Calculated properties

1. B20 CoSi (P213), Fe substituting for Si, 1 in 16: r²SCAN substitution energy 1.5 eV
2. rhombohedral GaS (R-3m, no. 166), Ta dopant on a Ga site, 1 in 14: r²SCAN+D3(BJ) substitution energy 2.3 eV
3. tetragonal Sc2TiSnN (P4/mmm, no. 123), As dopant on a N site, 1 in 6: r²SCAN+D3(BJ) substitution energy 3.8 eV
4. Sc6P2Te3S (P-1), Se substituting for P, 1 in 6: GGA-PBEsol substitution energy -0.1 eV